Simulation summary

| formula | space group | system | theory | remark | result |
|---|---|---|---|---|---|
| amorphous In-Zn oxide (In:Zn = 1:3) | - | O atom (neighbours Zn at 1.97 Å (which has 4 O), Zn at 1.99 Å (4 O), Zn at 2.00 Å (4 O), Zn at 2.06 Å (4 O); 2.39 Å from the defect) at interstitial H (charge 0; as H on metal; nearest metals Zn at 1.7 Å, Zn at 2.0 Å, Zn at 2.0 Å, Zn at 2.7 Å and Zn at 3.1 Å) | LAK on r2SCAN geometries | a learned potential made the glass; the structure isn't a minimum in HSE06; this form is never the stable one in HSE06 | s-channel spin population in the atom's projector augmented-wave sphere 0.005 electrons; on-site p spin magnetisation within the PAW radius 0.077 electrons |
| clean Ru(0001) surface | - | Si atom (bonded to 3 H and N) of intact adsorbed SiH3(NiPr2), coverage 0.99 per nm² | r2SCAN ΔSCF on r2SCAN+rVV10 geometries | not checked against measurements; at best metastable, as a reacted form is lower | initial-state part of the Si 2p3/2 shift (relative to Si bonded to 3 H and N in gaseous SiH3(NiPr2), after adding the adsorbate-free surface's work function) 1.21 eV |
| gas-phase dissociative ionization e⁻ + Rh(hfac)(cod) → Rh(cod)⁺ + hfac + 2 e⁻ | - | cod: 1,5-cyclooctadiene, hfac: hexafluoroacetylacetonato | PBE0-D3(BJ)//ωB97X-D3(BJ) | not checked against measurements | 0 K thermochemical limit for the reaction 10.57 eV |
| diamond (C) | - | F substitutional, charge +2, 1 unpaired electron, no free-carrier scattering, 1e20 defects/cm³ | HSE06 (partly with r2SCAN force constants) + T-matrix and Boltzmann transport | the same calculation in r2SCAN missed its lab check on dopants that give free carriers; leaves out scattering by the defect's spin or reorientation; from a small supercell, whose images affect the defect strongly | mean defect-induced phonon scattering rate at 4 THz 0.88 ns⁻¹; mean defect-induced phonon scattering rate at 6 THz 7.9 ns⁻¹; mean defect-induced phonon scattering rate at 8 THz 270 ns⁻¹; mean defect-induced phonon scattering rate at 12 THz 130 ns⁻¹; mean defect-induced phonon scattering rate at 16 THz 130 ns⁻¹; mean defect-induced phonon scattering rate at 24 THz 120 ns⁻¹ |
| LuNiC2 | Amm2 | - | r2SCAN+SOC | not checked against measurements; the lattice has imaginary phonons at 295 K in one or more functionals | Sharvin conductance per unit area through the (111) plane 0.432 ×10¹⁵ S/m²; direction-averaged specific Sharvin conductance 0.356 ×10¹⁵ S/m² |
| AlMe2(OiPr) adsorbed on bare α-Al2O3(0001) | - | coverage 0.73 per nm², intact | rev-vdW-DF2//r2SCAN+rVV10 | not checked against measurements; counts from the monomer, though the vapour can be largely dimers; at best metastable, as a reacted form is lower in r2SCAN+rVV10 | adsorption energy, defined as E(adsorbate/surface) − E(surface) − E(free adsorbate) -4.58 eV |
| gaseous Ir(NMe2) | - | name: (dimethylamido)iridium | binary-encounter-Bethe (BEB) theory on Hartree-Fock orbitals with an ωB97M-V threshold | not checked against measurements; Hartree-Fock's electronic state may differ from DFT's | total electron ionization cross section at 50 eV 13.8 Å²; total electron ionization cross section at 70 eV 14.4 Å²; total electron ionization cross section at 100 eV 14.0 Å²; total electron ionization cross section at 200 eV 11.1 Å²; total electron ionization cross section at 500 eV 6.56 Å²; total electron ionization cross section at 1000 eV 3.99 Å² |
| H2 adsorbed on bare Rh(111) | - | coverage 1.01 per nm², intact | r2SCAN+rVV10 | partly dissociated, with a bond stretched by over 18%; at best metastable, as a reacted form is lower in r2SCAN+rVV10 | shortest bond from adsorbate H to surface Rh 1.63 Å; largest change in H-H bond length on adsorption 0.251 Å |
| CF2C(O)CHC(CF)O on Cu(111) | - | - | rev-vdW-DF2 | this method missed its lab check | formation energy relative to H2O(g), CH4(g), HF(g) and H2(g) 10.67 eV |
| amorphous HfO2 on amorphous InGaZn4O7 | - | model's only O atom bonded to one Hf, one In and one Zn in the amorphous InGaZn4O7 in a stack | PBEsol on HSE06 geometries | atoms' shifts narrowly missed their lab check; one small model of the interface | initial-state ΔE_B(O 1s) relative to the mean E_B inside amorphous InGaZn4O7 -0.57 eV |
| adatom of O on free-standing monolayer MoS2 (2H) under 2% biaxial compression | - | - | HSE | such values missed their lab check | (-1/0) defect level above the top of the valence band 2.66 eV; (-1/0) defect level below the bottom of the conduction band -0.16 eV; (0/-1) transition level referenced to vacuum -3.63 eV |
| 8-formula-unit anatase TiO2 supercell with 1 Si substituted for Ti | - | (101) film at -2% biaxial strain, space group Cm, the ideal anatase cell's axes, single domain at 0 K and fixed strain | r2SCAN+rVV10 with PBEsol's Born charges and ε∞ | this method missed its lab check | static relative permittivity ε_r (lowest principal value) 21.7; intermediate principal static relative permittivity 32.0; static dielectric constant κ along the highest-permittivity principal axis 45.1 |